Computed values

[r²SCAN] K2MnCl5Br (I4mm): magnetic moment = 0.3 μB/atom